Calculated properties

r2SCAN+rVV10 predicts that Ta3SeBr6Cl (space group P3m1) has a Ta–Se nearest-neighbor distance of 2.51 Å, a Ta–Br nearest-neighbor distance of 2.55 Å and a Ta–Cl nearest-neighbor distance of 2.71 Å. r2SCAN meta-GGA predicts that Mg14ZrBi (space group P-6m2) has a Mg–Zr nearest-neighbor distance of 3.12 Å, a minimum Mg–Mg interatomic distance of 3.13 Å and a Mg–Bi nearest-neighbor distance of 3.19 Å. r2SCAN+U predicts that VO2 (space group C2/c) has a V–O nearest-neighbor distance of 1.74 Å. r2SCAN meta-GGA predicts that BiTi3Hf (space group C2/m) has a minimum Ti–Ti interatomic distance of 2.77 Å, a Hf–Ti nearest-neighbor distance of 2.88 Å and a Ti–Bi nearest-neighbor distance of 2.90 Å.